Computed values

initially bare cubic TaN(100), then modified (N replaced by O: 7.8 per nm²), recoil ejection of O from the surface, single trajectory, topmost O bonded to 2 Ta atoms of the slab and given 9.367 eV of kinetic energy along the outward normal, 0.77 nm² supercell, T = 0 K
functional: r2SCAN molecular dynamics
max. O restoring force: 6.48 eV/Å
outward normal displacement of O at peak force: 0.80 Å
emission angle with respect to the normal at the moment the oxygen escapes the surface: 17 °
E<sub>kin</sub>,∥(O) on clearing the surface: 0.06 eV
instantaneous kinetic energy of the substrate atoms as the O breaks clear: 0.15 eV
maximum substrate atom displacement at the moment of O escape: 0.09 Å

a-In–Ga–Zn–O with cation ratio In:Ga:Zn = 3:1:2, hydroxyl's H at interstitial H (charge -1; with two electrons trapped on metals)
functional: HSE06 on r2SCAN geometries
remark: such values missed their lab check, which had only other elements; a learned potential made the glass; most sites may ionize in a larger cell; some sites aren't minima in HSE06; some sites include a lasting rearrangement of the glass; most sites are probably less stable than at charge +1
magnitude of the ²H NQCC C_Q, 28-site average: 0.251 MHz
²H nuclear quadrupole coupling constant C_Q (absolute value, minimum over 28 sites): 0.116 MHz
max abs(C_Q) for ²H over 28 sites: 0.302 MHz
²H C_Q magnitude std. dev. (1σ, 28 sites): 0.043 MHz
avg. absolute ²H QCC (C_Q, 8 sites, attached O bonded to 2 In + 1 Zn): 0.268 MHz
avg. absolute ²H QCC (C_Q, 5 sites, attached O bonded to 1 In + 1 Ga): 0.271 MHz

a-In-Zn-O (cation ratio In:Zn = 1:2), O atom (bonded to 1 In and 3 Zn at 1.95 to 2.26 Å), defect-free quenched configuration #7
functional: LAK on r2SCAN geometries
remark: such values missed their lab check; a learned potential made the glass; the sign means little, as η is near 1
¹⁷O quadrupolar coupling constant C_Q: -2.65 MHz

zinc-blende GaAs in F-43m, B on Ga's site next to O on As's site, charge 0, spin 1/2, about C3v symmetry, nucleus: Ga with 4 As at 2.45 to 2.47 Å, 3.61 Å from the atom with the most spin, mean of 3 alike
functional: HSE06
remark: this charge is never the stable one; the isotropic part lacks core polarization
⁶⁹Ga isotropic hyperfine coupling: 300 MHz
axial hyperfine coupling constant b of ⁶⁹Ga (with A∥ = a + 2b): 8.49 MHz

bare (10-10) facet of hexagonal wurtzite ZnO, reacted EtSH (split into C2H5S (on Zn) and H (on O)), coverage = 0.75/nm2
functional: r2SCAN on r2SCAN+rVV10 geometries
remark: other products may be lower
adsorbate-induced VL shift vs. the surface before adsorption: -0.18 eV

zinc-blende GaSb in F-43m, no. 216, Hf<sub>Ga</sub>, net charge +1 e
functional: PBEsol
remark: the host's gap nearly or wholly closes in this functional
isotropic on-site force constant of Hf: 10.9 eV/Å²

gaseous CrCp(OH), name: (cyclopentadienyl)(hydroxo)chromium
functional: r2SCAN-D4//ωB97X-D3(BJ)
remark: not checked against measurements
first vertical ionization energy: 6.65 eV
adiabatic IP: 6.23 eV
EA_adiab: 0.66 eV
VDE of the anion: 1.20 eV

rutile GeO<sub>2</sub>, Zn<sub>Ge</sub>, charge -1, spin 1/2, about D2h symmetry, nucleus: O with 2 Ge at 1.80 Å and 1 Zn at 2.02 Å, 2.02 Å from the atom with the most spin, mean of 2 alike
functional: HSE06
p-orbital spin population in the atom's PAW sphere: -0.002 electrons

a-In–Ga–Zn–O with cation ratio In:Ga:Zn = 2:1:3, Ga atom (neighbours O at 1.85, 1.93, 1.94 and 2.05 Å; H at 1.65 Å; nearest metal Zn at 2.70 Å; 1.65 Å from the defect) at interstitial H (charge -1; as H on metal; nearest metals Ga at 1.6 Å, In at 1.9 Å, Zn at 2.7 Å, Zn at 3.0 Å and Ga at 3.2 Å)
functional: HSE06 on r2SCAN geometries
remark: such values missed their lab check; a learned potential made the glass; usually not the lowest form at this charge; the sign means little, as η is near 1
C_Q(⁷¹Ga): -12.8 MHz
η (EFG): 0.98

hexagonal GaN in P6<sub>3</sub>mc, no. 186, decohesion at a (10-10) layer of boron atoms substituting for gallium, WZ structure, 1 B per 4 primitive 2D cells (1.51 per nm²), cell charge q = 0, cut where the layer spacing is 1.84 Å, Ga and N outermost on each face, B on the cleaved face after relaxation
functional: r²SCAN
remark: may be a surface state
ionization potential (IP) of the highest occupied state for the B-decorated surface: 5.86 eV

aminated monoclinic HfO2(001), with 3.8 bridging NH2 and 3.8 bridging OH per nm², band of the bend of OH bonded to three Hf (the higher in wavenumber of 2 such; one mode per cell) at the reacting site after the step N-H* + HfCl4 → N-HfCl3* + HCl, 1.1 nm² cell
functional: PBEsol
remark: not checked against measurements; the product may have lower forms; rough, from few k-points
I<sub>IR</sub> per cell (in-plane, x + y): 400 km/mol

aqueous conversion of [NiCl4(H2O)2]⁻ (octahedral, doublet) to [NiCl4]⁻ (tetrahedral, quartet), equation balanced using liquid H2O
functional: r2SCAN-D4/SMD//B3LYP-D4 with no outer waters
remark: not checked against measurements
standard ΔG at 25 °C: -24.4 kJ mol⁻¹